crystal & case & theory & remark & result \\
\hline
β-Si3N4 (0001) surface without adsorbates & surface Si atom (bonded to 3 N, and to O of the adsorbate; 0.2 Å below the adsorbate-free surface's top heavy atom) beside intact adsorbed O2, coverage 0.67 per nm² & r2SCAN+rVV10 & the surface is metastable, as it has a lower form; at best metastable, as a reacted form is lower & d_min(Si–N) 1.63 Å; distance from Si to its farthest bonded N neighbor 1.83 Å; surface–adsorbate Si–O bond length 1.69 Å \\
uncovered (111) face of CoSi2 with a terminal silicon–cobalt–silicon trilayer & Si atom (bonded to 2 N and 2 C) of intact adsorbed SiMe2(NMe2)2, coverage 0.91 per nm² & r2SCAN+rVV10 & - & d_min(Si–N) 1.83 Å; distance from Si to its farthest bonded N neighbor 1.84 Å; d_min(Si–C) 1.86 Å; distance from Si to its farthest bonded C neighbor 1.87 Å; z coordinate relative to the highest non-hydrogen atom of the slab without adsorbate 2.9 Å \\
a-SiO2 (4.1 OH/nm²) & Si atom (in a molecule with no bond to the surface; bonded to 2 N and 2 C) of intact adsorbed SiMe2(NMe2)2, coverage 0.69 per nm² & r2SCAN+rVV10 & one small patch, and a learned potential made the glass; the surface is metastable, as it has a lower form & d_min(Si–N) 1.76 Å; distance from Si to its farthest bonded N neighbor 1.77 Å; bonded Si–C distance 1.86 Å; z coordinate relative to the highest non-hydrogen atom of the slab without adsorbate 2.1 Å \\